Computed values

## Sr2Pt2Sb (Immm)
r2SCAN+rVV10 results
reflectance (450 nm): 42 %
reflectance (550 nm): 52 %
reflectance (633 nm): 51 %
reflectance (650 nm): 51 %

## triclinic Br$_{11}$Pa (P$\bar{1}$, triclinic)
r2SCAN+rVV10 results
hole mass (at 18° from [011]): 3.9 m_e
hole mass (at 22° from [10−1]): 5.3 m_e
hole mass (at 26° from the normal to the ac plane): 8.4 m_e

## tetragonal BiGa$_{3}$ (P4mm, tetragonal)
r²SCAN results
nearest neighbours (Ga–Ga): 2.72 Å
nearest neighbours (Ga–Bi): 2.99 Å

## monoclinic MnS$_{6}$Sr$_{5}$ (C2/m, monoclinic)
HSE results
calculated band gap: 3.34 eV

## monoclinic Au$_{7}$Sn$_{3}$ (C2/m, monoclinic)
r²SCAN results
states at the Fermi level per eV per atom of its element (Au 5d): 0.10
states at the Fermi level per eV per atom of its element (Sn 5s): 0.094
states at the Fermi level per eV per atom of its element (Sn 5p): 0.47

## TiNb5Co6 (Immm)
r²SCAN results
formation energy: -0.17 eV/atom

## monoclinic As$_{2}$BiS$_{3}$Sc$_{6}$ (C2/m, monoclinic)
r²SCAN results
absorption of a small sphere in water (400 to 700 nm): 15 μm²/μm³
absorption of a small sphere in water (700 to 1350 nm): 13 μm²/μm³

## orthorhombic AuF$_{6}$Sr$_{2}$ (Cmce, orthorhombic)
r²SCAN results
bulk modulus: 70 GPa